- LuSc3Ga2Al2O12 [R3], -1.2% uniaxial deformation along [0001]: DFT (PBEsol) computed E_g (direct) 4.355 eV
- LaYAl2O6 [R32]: DFT (PBE) computed E_g (direct) 4.635 eV
- magnesium metasilicate [Cm]: DFT (r2SCAN) (remark: doubtful) computed E_g (direct) 2.112 eV; vs measured: MgSiO3 (enstatite, Pbca): band gap = 8.8 eV (300 K, normal-incidence specular reflectance)
- B3 beryllium telluride: GW (G0W0 from PBE) computed E_g (direct) 4.693 eV; vs measured: smallest direct gap = 4.1 eV (zinc blende, 300 K, optical reflection)
- ScAlN2 [P3m1]: r2SCANh+SOC computed E_g (direct) 4.349 eV
- Cd7HgSe8 [P3m1]: HSE06@PBE computed E_g (direct) 0.977 eV
- CaLa2Se4 [I-42d]: hybrid DFT (HSE06) computed E_g (direct) 2.661 eV
- Zn6S4SeTe [P3m1]: HSE06@PBE computed E_g (direct) 1.070 eV